low-density a-InGaZnO4 model with ρ = 5.53 g·cm⁻³, O atom (bonded to 3 In and 1 Zn at 2.04 to 2.28 Å), defect-free quenched configuration #4 by DFT (r2SCAN) (remark: such values missed their lab check; a learned potential made the glass) → ¹⁷O quadrupolar coupling constant C_Q 3.51 MHz, quadrupolar asymmetry parameter ηQ 0.21